Computed values

r²SCAN run on CdHg4S2Se3(1 0 0) surface in Imm2, orthorhombic, d_slab = 8.5 Å finished: average nearest-neighbor distance ⟨dNN⟩ = 2.551 angstrom, z_max − z_min of the slab's atomic positions = 7.200 angstrom, shortest interatomic distance = 2.489 angstrom